Simulation summary

r2SCAN+rVV10 predicts that HgZnSe2 in R3m has a ΔHf of -0.50 eV atom⁻¹.
r2SCAN gives hexagonal Sm3FeAlS7 (samarium iron aluminum sulfide) in P63, hexagonal a max. AM spin splitting of 0.10 eV, an avg. altermagnetic splitting ΔE_avg of 0.018 eV and an energy by which the lowest altermagnetic ordering is favored over its best non-AM competitor of 0.0 meV per magnetic atom.
HSE06 gives CaVSiO5 in P21/c a mean atomic volume of 11.3 Å^3/atom.
r2SCAN gives orthorhombic InAsSe in Pbam, orthorhombic a D_calc of 5.23 g cm⁻³, an energy relative to competing phases of 22 meV/atom and a cohesive energy per atom of 3.04 eV atom⁻¹.
r2SCAN gives defect chalcopyrite ZnGa2S4 in I-4 a magnetization M of 0.00 μB/atom.
r2SCAN gives a (010)-oriented monoclinic Rb3BAs2 surface in C2/c, monoclinic a surface energy σ of 0.22 J/m2.
r2SCAN gives the (015) surface of orthorhombic TaMn2B4 (tantalum manganese boride) in Immm, orthorhombic a surface energy σ of 2.70 J/m2.
r2SCAN gives orthorhombic Cu2GeSe2S in Cmc21, orthorhombic a bulk modulus B of 71 GPa.
r2SCAN gives cubic Zr3Zn intermetallic in Pm-3m, cubic a ΔHf of -0.13 eV atom⁻¹.
the RPA on formation and cohesion (on r2SCAN's orbitals) predicts that orthorhombic CoAl6 intermetallic in Cmcm, orthorhombic has a RPA atomization energy per atom of 3.54 eV atom⁻¹.
r2SCAN gives GdNbO4 in C2/c a magnetization M of 0.00 μB/atom.
r2SCAN gives the (131) surface of ThCo2Ni3 in Cmmm a surface energy σ of 2.04 J/m2.
PBEsol+DMFT at 600 K with a fixed double counting gives orthorhombic Pd3S (palladium sulfide) in Cmcm, orthorhombic a magnetic-ion contribution to the states at the poorer edge of the DMFT gap (0 if there is no gap or a wide band sets it) of 0.00 %.
r2SCAN gives orthorhombic ZrSnO4 (zirconium tin oxide) in Cmmm, orthorhombic a first-step weight loss due to O2 release of 11.7 %.
PBEsol+DMFT at 600 K with a fixed double counting, paramagnetic gives hexagonal CaNi5 intermetallic in P6/mmm, hexagonal a DMFT-calculated electronic gap of the paramagnet of 0.0 eV, a DMFT mass enhancement of 1.88, an electronic specific heat coefficient γ per formula unit from dynamical mean-field theory of 42.5 mJ/(mol K²), a largest single-axis instantaneous local moment from dynamical mean-field theory of 1.01 μ_B and a largest dynamically screened local magnetic moment along a single axis in the paramagnetic phase (DMFT) of 0.28 μ_B.
r2SCAN predicts that a (110)-oriented half-Heusler ZnLiP surface has a surface energy σ of 0.67 J/m2.
r2SCAN gives cubic FeBe3 intermetallic in Pm-3m, cubic a magnetization M of 0.43 μB/atom.
GW (G₀W₀@r2SCAN) gives orthorhombic InAl2N3 (indium aluminum nitride) in Cmc21, orthorhombic a theoretical energy band gap of 3.96 eV.
r2SCAN predicts that orthorhombic TiGe (titanium germanide) in Pnma, orthorhombic has a shear modulus μ of 78.5 GPa and an E of 198 GPa.
HSE06 predicts that orthorhombic LiSrAs (lithium strontium arsenide) in Pnma, orthorhombic has a theoretical lowest direct bandgap of 1.71 eV, a D_calc of 4.05 g cm⁻³ and an energy relative to competing phases of -62 meV/atom.
HSE06 gives cubic AgAlCr4S8 (silver aluminum chromium sulfide) in F-43m, cubic a theoretical energy band gap of 2.37 eV.
diffusion Monte Carlo on cohesion (with LDA's fixed nodes) gives cubic Ca3N2 (calcium nitride) in Ia-3, cubic an atomisation energy per atom calculated with diffusion QMC of 3.85 eV atom⁻¹.
r2SCAN predicts that the (0001) surface of trigonal Li2PbF6 (lithium lead fluoride) in P-31m, trigonal has a surface energy σ of 0.54 J/m2.
derived from the RPA on the spins' coupling (on r2SCAN+U's orbitals) predicts that tetragonal SrV4O9 (strontium vanadium oxide) in P4/n, tetragonal has an EFM − E_AFM for the lowest antiparallel configuration (RPA) of 8 meV per magnetic atom.
r2SCAN predicts that GaAl3As4 in P-43m has a magnetization M of 0.00 μB/atom.
PBEsol+DMFT at 600 K with a fixed double counting, paramagnetic gives tetragonal Ni4Sb (nickel antimonide) in I4/m, tetragonal a DMFT-calculated electronic gap of the paramagnet of 0.0 eV, a DMFT mass enhancement of 1.56, an electronic specific heat coefficient γ per formula unit from dynamical mean-field theory of 14.4 mJ/(mol K²), a largest single-axis instantaneous local moment from dynamical mean-field theory of 0.98 μ_B and a largest dynamically screened local magnetic moment along a single axis in the paramagnetic phase (DMFT) of 0.12 μ_B.
r2SCAN predicts that tetragonal Na2NiH5 (sodium nickel hydride) in P4/nmm, tetragonal has a magnetization M of 0.00 μB/atom.
r2SCAN+rVV10 gives In2Si2O7 in C2/m a magnetization M of 0.00 μB/atom.
r2SCAN gives orthorhombic SrNbO3 (strontium niobium oxide) in Pnma, orthorhombic a ΔHf of -3.10 eV atom⁻¹.
r2SCAN+rVV10 predicts that cubic Hg3S2F2 in I213, cubic has a shear modulus μ of 11 GPa and an E of 30 GPa.
r2SCAN predicts that triclinic MgNb4O10 (magnesium niobium oxide) in P1, triclinic has a mean atomic volume of 11.8 Å^3/atom.
r2SCAN predicts that Ruddlesden-Popper ZrBa2O4 has a D_calc of 6.02 g cm⁻³, an energy relative to competing phases of -9 meV/atom and a cohesive energy per atom of 6.40 eV atom⁻¹.